First-principles data

hybrid DFT (HSE06) gives the point defect Pd_Nb in Nb2Pd3Se8 in Pbam, No. 55 a transition level above valence band (0/-1) of 0.66 eV and a transition level below conduction band (0/-1) of 0.35 eV.
r2SCAN with HSE06 band edges gives the point defect Sb_i in AgSbF6 (silver hexafluoroantimonate) in Ia-3, No. 206 (remark: further charges may be stable) a transition level above valence band (+3/+1) of 0.82 eV and a transition level below conduction band (+3/+1) of 2.92 eV.
r2SCAN with HSE06 band edges gives CdGa4P4S in R3m, No. 160 a p type limit above valence band of 0.15 eV and a n type limit below conduction band of 0.44 eV.
DFT (r2SCAN) gives the (11-20) surface of TbMo6S8 in R-3 (ending in half a plane of S over half a plane of S and Mo) a tensile surface stress averaged over directions of 1.2 N/m.